Simulation summary

Calculations on tetragonal CoRh2Sb with r²SCAN+rVV10 yield a V/N of 14.4 Å^3/atom.

With r2SCAN, we obtain for TaThLuO6 (P-1) a V/N of 12.9 Å^3/atom.